formula & space group & case & method & remark & result & measured \\
\hline
Ni5Pt4 & I4/mmm & - & r2SCAN & - & magnetic moment per atom 0.63 μB per atom & - \\
MgAl$_2$O$_4$ spinel & - & Se$_{\mathrm{O}}$ center, Se doping level: 3.12% & DD-r²SCANH & - & theoretical widest gap in the density of states around E$_F$ 7.170 eV; theoretical energy separation between the highest filled and lowest empty states 7.170 eV & - \\
(110) La$_2$RuPd surface & Fm-3m & 12.6-Å-thick slab & r²SCAN+SOC & doubtful: it includes the strain energy of another functional's geometry & surface energy σ 0.88 J/m2 & - \\
(001) AlNbO$_4$ surface & P2/c & 4.9-Å-thick slab & HSE06 & - & ionisation energy 7.88 eV & - \\
TaW$_2$MoAs$_6$ & Cm & neutral V$_{\mathrm{W}}$ center (8-fold site), cell size N$_{atoms}$ = 30 & HISS & - & density of states N(E) averaged over approximately E$_F$ ± 0.4 eV 0.296 states/eV per atom & - \\
Hf$_4$Co$_7$Ge$_6$ & Im-3m & Nb$_{\mathrm{Co}}$ center (6-fold site), 1 out of 14 & PBEsol & - & substitution energy 0.72 eV & - \\
TaMo$_3$S$_7$Te & P3m1 & neutral V$_{\mathrm{Mo}}$ center (site 1 of 3), cell size N$_{atoms}$ = 36 & optB88-vdW & - & density of states N(E) averaged over approximately E$_F$ ± 0.4 eV 0.347 states/eV per atom & - \\
beta-PtO$_2$ & - & neutral V$_{\mathrm{O}}$ center, 24-atom cell, O-rich growth conditions & MACE-MPA-0+D3(BJ) (machine-learned potential) & - & E$_f$ 2.63 eV & - \\
PdAu3Cu2In3 & P-62m & neutral Cu vacancy, 27-atom cell, from the pure elements & N12 & doubtful: it includes the strain energy of another functional's geometry & E$_f$ 0.26 eV & - \\
rock-salt InN & - & F$_{\mathrm{N}}$ center, F doping level: 25% & r2SCAN & - & lattice constant a 4.835 Å; mean dopant–neighbour distance over the 6 closest atoms 2.418 Å; relative variation of the volume per atom 11.56 % & - \\
KNaMg2P2 & P4mm & neutral P vacancy (site 2 of 2), 24-atom cell & PBEsol & doubtful & net spin magnetization integrated over the cell 0.148 Bohr magnetons; maximum local spin moment 0.006 Bohr magnetons & - \\
YSc$_2$Al & P4/mmm & - & OFR2 & - & density of states N(E) averaged over approximately E$_F$ ± 0.4 eV 1.242 states/eV per atom & - \\
PtAu$_4$Ag & Cmc2$_1$ & neutral Ag$_{\mathrm{Pt}}$ center, cell size N$_{atoms}$ = 36 & PBEsol & - & density of states N(E) averaged over approximately E$_F$ ± 0.4 eV 0.338 states/eV per atom & - \\
(11-20) HfTi$_2$MoN$_4$ surface & P-3m1 & 7.3-Å-thick slab & HSE06 & - & density of states N(E) averaged over approximately E$_F$ ± 0.2 eV 0.346 states/eV per atom & - \\
Fe$_3$Ni$_2$ & Pmna & - & HSE06 & - & density of states N(E) averaged over approximately E$_F$ ± 0.2 eV 0.391 states/eV per atom; spin polarisation in the vicinity of the Fermi level -44.51 %; maximum local spin moment 3.158 Bohr magnetons & Fe0.6Ni0.4 (alloy, Fm-3m): ordered moment 2.44 μB (polycrystal, for Fe, 298 K, disordered, neutron scattering) \\
Ba$_3$Mg$_2$Cu$_2$Sb$_4$ & P-3m1 & La$_{\mathrm{Ba}}$ center (12-fold site), 1 out of 12 & DSH & doubtful & net spin magnetization integrated over the cell 0.500 Bohr magnetons; maximum local spin moment 0.076 Bohr magnetons & - \\
Re2SSeTe2 & - & 2D slab & HISS & doubtful: the cell isn't fully relaxed & conduction band minimum below the vacuum level 3.78 eV & - \\
Y$_6$SiTe$_3$S$_2$ & C2/m & - & r²SCAN+SOC & - & density of states N(E) averaged over approximately E$_F$ ± 0.4 eV 0.363 states/eV per atom & - \\
(100) Sr$_2$HfS$_4$ surface & Pbam & 14.6-Å-thick slab & HSE12s+SOC & doubtful: it includes the strain energy of another functional's geometry & surface energy σ 0.86 J/m2 & - \\
TaW$_2$Mo$_4$ & Cm & - & r2SCAN & - & lattice constant a 10.05 Å; unit-cell parameter b 3.173 Å; c 7.089 Å; density ρ 13.83 g/cc; nearest-neighbor distance averaged over all atoms 2.727 Å; β (conventional cell) 98.08 deg & - \\
La$_2$PdPtPAsO$_2$ & Pmm2 & - & MS-B86bl & doubtful: it includes the strain energy of another functional's geometry & mixing energy relative to La$_2$Pd$_2$PAsO$_2$ and La$_2$Pt$_2$PAsO$_2$ in the P4mm structure -9.961 meV atom⁻¹ & - \\
TaMoSi & - & (010) film, thickness ≈ 12 Å, indexed as {100} in the underlying tetragonal cell & vdW-DF2 & - & density of states N(E) averaged over approximately E$_F$ ± 0.2 eV 0.825 states/eV per atom & - \\
KCuH$_2$ & C2/m & neutral V$_{\mathrm{H}}$ center (site 1 of 2), cell size N$_{atoms}$ = 32 & r2SCAN & - & average outward relaxation of the first-neighbor shell around the defect 0.068 Å; largest displacement magnitude among host-lattice atoms 0.080 Å & - \\
In$_2$SnGeTe$_4$ & P2/m & Si$_{\mathrm{Ge}}$ center, 1 out of 4 & PBEsol & - & substitution energy 0.58 eV & - \\
Sr$_2$Ir$_4$InSb$_3$ & P-4m2 & neutral V$_{\mathrm{Ir}}$ center (site 3 of 3), 40-atom supercell, referenced to the pure elements & r2SCAN & - & E$_f$ 0.43 eV & - \\
Cd$_2$Ge$_2$PSb$_3$ & C2 & - & r2SCAN & - & bulk modulus K 52 GPa & - \\
Mg$_2$ScCu & P4mm & Zn$_{\mathrm{Mg}}$ center (4-fold site), Zn doping level: 12.5% & r2SCAN & - & density of states N(E) averaged over approximately E$_F$ ± 0.4 eV 0.544 states/eV per atom & - \\
ScPdCuSn & F-43m & neutral H$_{\mathrm{i}}$ center, cell size N$_{atoms}$ = 32 & r2SCAN & - & density of states N(E) averaged over approximately E$_F$ ± 0.4 eV 0.303 states/eV per atom & - \\
BaSe$_2$O$_5$ & C2/c & neutral V$_{\mathrm{O}}$ center (site 1 of 3), 32-atom supercell, referenced to the pure elements & r²SCAN+D4 & doubtful: it includes the strain energy of another functional's geometry & E$_f$ 2.13 eV & - \\
Cr3Si-type Mo$_3$Si & - & - & PBEsol & - & density of states N(E) averaged over approximately E$_F$ ± 0.4 eV 0.483 states/eV per atom & - \\
MnFe$_2$Ni$_2$ & P4/mmm & - & MEAM (force field) & doubtful: it relaxed to a cell whose proportions differ from the given one's by over 8% & bulk modulus K 168 GPa & - \\
Nb4Rh5As5 & I-4 & Sb substituting for As (8-fold site), 1 in 15 & PBEsol & - & substitution energy 0.12 eV & - \\